Calculated properties

compound; space group; case; method; remark; result
Ta2Mn3Ge; R-3m; Ti substituting for Ta, 1 in 8; PBEsol+DMFT; -; "long-time d-shell moment in the paramagnet (maximum over sites) 1.188 μ_B; largest unscreened (instantaneous) d-shell local moment 2.304 μ_B"
LiRhGa2; Fm-3m; neutral Rh vacancy, 64-atom cell; PBEsol+DMFT; -; "long-time d-shell moment in the paramagnet (maximum over sites) 0.045 μ_B; largest unscreened (instantaneous) d-shell local moment 1.137 μ_B"
FeCoPd2(100) surface; No. 139; 7.5 Å thick; PBEsol+DMFT; -; "long-time d-shell moment in the paramagnet (maximum over sites) 2.946 μ_B; largest unscreened (instantaneous) d-shell local moment 3.040 μ_B"
Ti6Al2O; -; (0001) film, about 9 Å thick (on the ordered crystal's own axes), with Hf for the outermost Ti; PBEsol+DMFT; -; "long-time d-shell moment in the paramagnet (maximum over sites) 0.194 μ_B; largest unscreened (instantaneous) d-shell local moment 1.642 μ_B; m*/m_band 1.097"
Mn2AlSi(100) surface; No. 139; 3.7 Å thick; PBEsol+DMFT; -; "long-time d-shell moment in the paramagnet (maximum over sites) 3.242 μ_B; largest unscreened (instantaneous) d-shell local moment 3.438 μ_B"
V2CdCl6; C2/m; sheet, 2 layers; PBEsol+DMFT; not the ground state; "long-time d-shell moment in the paramagnet (maximum over sites) 2.972 μ_B; largest unscreened (instantaneous) d-shell local moment 3.047 μ_B"
NbMoCo4; P-3m1; (10-10) surface, 4.0 Å film; PBEsol+DMFT; -; "long-time d-shell moment in the paramagnet (maximum over sites) 0.545 μ_B; largest unscreened (instantaneous) d-shell local moment 1.817 μ_B; m*/m_band 1.617"
Zr2MoSi6(001) surface; No. 21; 13.4 Å thick; PBEsol+DMFT; -; "long-time d-shell moment in the paramagnet (maximum over sites) 0.095 μ_B; largest unscreened (instantaneous) d-shell local moment 1.731 μ_B; m*/m_band 1.024"
SrNi4O8; No. 166; antimony at the nickel position (site 1 of 2), 1 of 8 replaced; PBEsol+DMFT; -; "long-time d-shell moment in the paramagnet (maximum over sites) 1.707 μ_B; largest unscreened (instantaneous) d-shell local moment 1.796 μ_B"
copper(I) tetracyanoborate; No. 215; nickel at the carbon position, 1 of 16 replaced; PBEsol+DMFT; -; "long-time d-shell moment in the paramagnet (maximum over sites) 0.020 μ_B; largest unscreened (instantaneous) d-shell local moment 0.949 μ_B"
Mg2Rh5NiB2; P4/mbm; neutral Ni vacancy, 40-atom cell; PBEsol+DMFT; -; "long-time d-shell moment in the paramagnet (maximum over sites) 0.801 μ_B; largest unscreened (instantaneous) d-shell local moment 1.181 μ_B"
YMn2Si2; No. 139; -; PBEsol+DMFT; -; "long-time d-shell moment in the paramagnet (maximum over sites) 1.817 μ_B; largest unscreened (instantaneous) d-shell local moment 2.536 μ_B"
CrCuAl2; No. 123; neutral vacancy on the chromium sublattice, 32 atoms per supercell; PBEsol+DMFT; -; "long-time d-shell moment in the paramagnet (maximum over sites) 2.385 μ_B; largest unscreened (instantaneous) d-shell local moment 2.919 μ_B"
Mn5Fe; No. 65; -; PBEsol+DMFT; -; "long-time d-shell moment in the paramagnet (maximum over sites) 0.740 μ_B; largest unscreened (instantaneous) d-shell local moment 2.177 μ_B; m*/m_band 1.893"
Mg2Ni3As; No. 166; manganese at the nickel position, 1 of 12 replaced; PBEsol+DMFT; -; "long-time d-shell moment in the paramagnet (maximum over sites) 2.895 μ_B; largest unscreened (instantaneous) d-shell local moment 3.153 μ_B"
Ti4CN3; No. 13; -; PBEsol+DMFT; -; "long-time d-shell moment in the paramagnet (maximum over sites) 0.068 μ_B; largest unscreened (instantaneous) d-shell local moment 1.454 μ_B; m*/m_band 1.147"
PtCoCu2; No. 119; -; PBEsol+DMFT; -; "long-time d-shell moment in the paramagnet (maximum over sites) 1.674 μ_B; largest unscreened (instantaneous) d-shell local moment 1.883 μ_B"
MgMnIn4S8; No. 160; -; PBEsol+DMFT; not the ground state; "long-time d-shell moment in the paramagnet (maximum over sites) 4.483 μ_B; largest unscreened (instantaneous) d-shell local moment 4.528 μ_B"
Ni2As; No. 225; gallium at the arsenic position, 25% Ga substitution; PBEsol+DMFT; -; "long-time d-shell moment in the paramagnet (maximum over sites) 0.088 μ_B; largest unscreened (instantaneous) d-shell local moment 1.000 μ_B"
HfTa3Mn8; P3m1; -; PBEsol+DMFT; -; "long-time d-shell moment in the paramagnet (maximum over sites) 1.022 μ_B; largest unscreened (instantaneous) d-shell local moment 2.302 μ_B"
MnFe5Sn2; No. 38; -; PBEsol+DMFT; -; "long-time d-shell moment in the paramagnet (maximum over sites) 2.662 μ_B; largest unscreened (instantaneous) d-shell local moment 3.061 μ_B"
Ag2CrO2; -; (10-10) film, about 10 Å thick, with Au for the outermost Ag; PBEsol+DMFT; -; "long-time d-shell moment in the paramagnet (maximum over sites) 2.877 μ_B; largest unscreened (instantaneous) d-shell local moment 3.037 μ_B"
Ba3FeTa2O9; No. 164; neutral iron-on-tantalum antisite, 30 atoms per supercell; PBEsol+DMFT; -; "long-time d-shell moment in the paramagnet (maximum over sites) 4.734 μ_B; largest unscreened (instantaneous) d-shell local moment 4.760 μ_B"
double perovskite strontium copper tungstate(100) surface; -; 5.4 Å thick; PBEsol+DMFT; -; "long-time d-shell moment in the paramagnet (maximum over sites) 0.843 μ_B; largest unscreened (instantaneous) d-shell local moment 0.940 μ_B"
Mo5Cr3N8; No. 25; neutral vacancy on the molybdenum sublattice (site 3 of 4), 32 atoms per supercell; PBEsol+DMFT; -; "long-time d-shell moment in the paramagnet (maximum over sites) 0.395 μ_B; largest unscreened (instantaneous) d-shell local moment 1.932 μ_B"
Y2Cu2O5; No. 12; -; PBEsol+DMFT; doubtful: the run may have ended in a false, metastable or unconverged electronic or spin state; "long-time d-shell moment in the paramagnet (maximum over sites) 0.539 μ_B; largest unscreened (instantaneous) d-shell local moment 0.868 μ_B; m*/m_band 5.373"
Mn3AlTe6; P1; Sb substituting for Te (next to 5 Mn), 1 in 18; PBEsol+DMFT; -; "long-time d-shell moment in the paramagnet (maximum over sites) 3.530 μ_B; largest unscreened (instantaneous) d-shell local moment 3.686 μ_B"
diamond-cubic germanium; No. 227; substitutional molybdenum impurity, 1 of 54 replaced; PBEsol+DMFT; -; "long-time d-shell moment in the paramagnet (maximum over sites) 2.043 μ_B; largest unscreened (instantaneous) d-shell local moment 2.541 μ_B"
Mg2CoBr6; No. 162; 2D sheet, 1-layer; PBEsol+DMFT; -; "long-time d-shell moment in the paramagnet (maximum over sites) 2.925 μ_B; largest unscreened (instantaneous) d-shell local moment 2.939 μ_B"
TiCo5; No. 8; -; PBEsol+DMFT; -; "long-time d-shell moment in the paramagnet (maximum over sites) 0.499 μ_B; largest unscreened (instantaneous) d-shell local moment 1.627 μ_B; m*/m_band 1.755"
MnCoSi2; No. 12; -; PBEsol+DMFT; -; "long-time d-shell moment in the paramagnet (maximum over sites) 0.075 μ_B; largest unscreened (instantaneous) d-shell local moment 1.713 μ_B; m*/m_band 1.208"
GdCo4B; No. 191; -; PBEsol+DMFT; -; "long-time d-shell moment in the paramagnet (maximum over sites) 0.975 μ_B; largest unscreened (instantaneous) d-shell local moment 1.641 μ_B"